First-principles data

According to PBEsol, the (100) surface of ScPdZn [Cmcm] (4.3 Å film) has a work function of 4.06 eV.

At the r²SCAN level, neutral interstitial O in CuFe$_{2}$O$_{6}$Sr$_{3}$ [P4/mmm, no. 123] (simulation box of 48 atoms) (remark: doubtful) shows a net spin moment of the cell of 29.09 μB.

At the PBEsol level, the (001) surface of HfTiSi [Cmcm] (10.7 Å film) shows a work function of 3.92 eV.

According to PBEsol, HfTi2VO8 [P2/m] has a largest spin moment on one atom of 0.949 μB.